Computed values

Q: What does HISS give for an N vacancy near the interface of SiO2 on Si3N4 (model 2) (layer: amorphous Si3N4, distance from interface 2: 6.3 Å, bonded atoms: 3 Si) (remark: one site in one model; the same calculation in HSE06 missed its lab check)?
A: The (+2/+1) charge transition level above the VBM of amorphous Si3N4 is 1.47 eV, the (+1/0) charge transition level above the VBM of amorphous Si3N4 is 1.96 eV and the (0/-1) charge transition level above the VBM of amorphous Si3N4 is 3.25 eV.